Calculated properties

dissociation of adsorbed MoO2Br2 into adsorbed MoO2Br and Br on O-precovered Mo(321) (10.8 O atoms per nm²), 1.11 nm² of surface per periodic cell / r²SCAN+rVV10//rev-vdW-DF2 (remark: the same calculation in rev-vdW-DF2 missed its lab check on clean surfaces' barriers; the layer rearranges into a higher form than its reference, and a lower one may exist; the clean surface's value is doubtful) / coverage-induced shift of the transition-state energy from its clean-surface value, both relative to the gas phase: 3.68 eV
reaction Rh(cod)(Cp)* → Rh(Cp)* + cod* on Rh(111) precovered with 5.1 H per nm², 1.57 nm² cell, cod: 1,5-cyclooctadiene / RPBE//rev-vdW-DF2 (remark: DFT didn't follow the whole path; the clean surface's value is doubtful) / coverage-induced shift of the transition-state energy from its clean-surface value, both relative to the gas phase: 0.02 eV
reaction Ru(Me-amd)2(CO)2* → Ru(Me-amd)2(CO)* + CO* on Ru(0001) precovered with 5.7 CO per nm², 1.59 nm² cell, Me-amd: N,N'-dimethylacetamidinate / optB88-vdW//rev-vdW-DF2 (remark: the same calculation in rev-vdW-DF2 missed its lab check on clean surfaces' barriers; the clean surface was searched harder than the layer) / coverage-induced shift of the transition-state energy from its clean-surface value, both relative to the gas phase: 0.46 eV
SiCl3–H bond-breaking step SiHCl3* → SiCl3* + H* on Si-terminated t-MoSi2(112) with 8.1 CO nm⁻² preadsorbed, 1.24 nm² of surface per periodic cell / optB88-vdW//rev-vdW-DF2 (remark: the same calculation in rev-vdW-DF2 missed its lab check on clean surfaces' barriers; the layer has a lower arrangement that the search missed; the surface itself rearranges; counts from the reactant's rearranged layer; the top may be too high, as its layer is in a higher form than the reactant's; may include a further rebuilding of the surface; only an estimate, as no saddle converged) / coverage-induced shift of the transition-state energy from its clean-surface value, both relative to the gas phase: 0.14 eV
Ir(hfac)(CO)2(ads) → Ir(CF3C(O)CC(CF3)O)(CO)2(ads) + H(ads) on Ir(211) bearing 7.7 O atoms per square nanometre, 1.82 nm² cell, hfac: hexafluoroacetylacetonate / optB88-vdW//rev-vdW-DF2 (remark: the same calculation in rev-vdW-DF2 missed its lab check on clean surfaces' barriers; the barrier may be far too high, as the path may not begin at the reactant's lowest pose; it binds differently on the clean surface) / coverage-induced shift of the transition-state energy from its clean-surface value, both relative to the gas phase: 3.84 eV
reaction Ru(acac)2(CO)2* → Ru(acac)2(CO)* + CO* on Al-terminated RuAl(100) precovered with 4.3 C2H5 per nm², 1.61 nm² cell, acac: acetylacetonate / r²SCAN+rVV10//rev-vdW-DF2 (remark: the same calculation in rev-vdW-DF2 missed its lab check on clean surfaces' barriers; it binds differently on the clean surface) / coverage-induced shift of the transition-state energy from its clean-surface value, both relative to the gas phase: 2.59 eV
reaction Si2H6* → 2 SiH3* on Co/Si-terminated CoSi(100) precovered with 3.2 Me-amd per nm², 1.56 nm² cell, Me-amd: N,N'-dimethylacetamidinate / r²SCAN+rVV10//rev-vdW-DF2 (remark: the same calculation in rev-vdW-DF2 missed its lab check on clean surfaces' barriers; the layer has a lower arrangement that the search missed; the saddle has no imaginary mode on a rigid slab; the slab's lower magnetic state isn't used; the clean surface's cell may differ in width) / coverage-induced shift of the transition-state energy from its clean-surface value, both relative to the gas phase: 1.08 eV
elementary step AlCl3* → AlCl2* + Cl* on Al3Sc(111) (Al/Sc termination, Br precoverage 7.7 nm⁻²), 1.16 nm² of surface per periodic cell / r²SCAN+rVV10//rev-vdW-DF2 (remark: the same calculation in rev-vdW-DF2 missed its lab check on clean surfaces' barriers; the saddle has no imaginary mode on a rigid slab; it binds differently on the clean surface) / coverage-induced shift of the transition-state energy from its clean-surface value, both relative to the gas phase: 2.18 eV
SiH3Cl* → SiH2Cl* + H* on Cl-precovered, Si-terminated NiSi2(111) (9.5 Cl/nm²), 1.15 nm² of surface per periodic cell / r²SCAN+rVV10//rev-vdW-DF2 (remark: the same calculation in rev-vdW-DF2 missed its lab check on clean surfaces' barriers; the surface itself rearranges; the layer rearranges into a higher form than its reference, and a lower one may exist; it binds differently on the clean surface) / coverage-induced shift of the transition-state energy from its clean-surface value, both relative to the gas phase: 1.41 eV
the reaction SiHCl3* → SiCl3* + H* on Si-terminated NbSi2(10-12) precovered with 3.9 CH3O per nm², 1.53 nm² cell / rev-vdW-DF2 (remark: this method missed its lab check on clean surfaces' barriers; the saddle is mainly another motion than the bond's breaking; the clean surface's value is doubtful) / coverage-induced shift of the transition-state energy from its clean-surface value, both relative to the gas phase: -0.01 eV
reaction Al(C2H5)3* → Al(C2H5)2* + C2H5* on Al/Ni-terminated NiAl(110) precovered with 3.0 Me-amd per nm², 1.64 nm² cell, Me-amd: N,N'-dimethylacetamidinate / rev-vdW-DF2 (remark: this method missed its lab check on clean surfaces' barriers; the barrier may be too high, as the path starts above the reactants' lowest state; it binds differently on the clean surface; the clean surface's cell may differ in width) / coverage-induced shift of the transition-state energy from its clean-surface value, both relative to the gas phase: 2.16 eV
TaBr5* → TaBr4* + Br* on Cl-precovered, Si-terminated TaSi2(10-12) (7.9 Cl/nm²), 1.53 nm² of surface per periodic cell / RPBE//rev-vdW-DF2 (remark: the surface itself rearranges; counts from the reactant's rearranged layer; the top may be too high, as its layer is in a higher form than the reactant's; may include a further rebuilding of the surface; the clean surface was searched harder than the layer; it binds differently on the clean surface) / coverage-induced shift of the transition-state energy from its clean-surface value, both relative to the gas phase: 1.73 eV